Simulation summary

crystal	space group	functional	theoretical density [g/cm3]	avg. NN distance r$_{NN}$ [angstrom]	lattice parameter a [angstrom]	cell length b [angstrom]	c [angstrom]	interaxial angle β in the conventional cell [deg]
Ag3Pd2Sn	C2	r²SCAN	10.62	2.800	8.761	5.105	5.570	124.7